DFT results

Crystal, Space group, Case, Method, Formation enthalpy [eV per atom], experiment
magnesium nickel oxide Mg10Ni3O16, "C2/m, monoclinic", -, r²SCAN+U, -2.37, -
Cd3Al7B12, P3m1, -, r2SCAN, -0.02, -
Y-Zr-Ni compound YZrNi2, "Amm2, orthorhombic", -, r2SCAN, -0.36, -
Mg-Pt-Cd compound MgPtCd, "F-43m, cubic", -, r2SCAN, -0.49, -
GeIrO4, "P2/m, monoclinic", -, r2SCAN, -1.15, -
indium aluminum oxide InAlO3, "Pnma, orthorhombic", -, LDA, -2.62, -
lanthanum scandium oxide La3ScO6, "P2_1/c, monoclinic", -, HSE06, -3.51, -
barium lutetium copper selenide BaLuCuSe3, "Pnma, orthorhombic", -, r2SCAN, -1.77, -
tin sulfide SnS, "P2_1/c, monoclinic", spin polarisation off, r²SCAN+rVV10, -0.51, SnS (Pnma): formation enthalpy = -100 kJ/mol (298 K)
WGeSi, "P4/nmm, tetragonal", -, r2SCAN, -0.14, -
Li14Ir5B10C10, "R-3m, rhombohedral", -, r²SCAN+D4, -0.34, -
Pb3CuSiSe4Br3, P63, -, r2SCAN, -0.71, -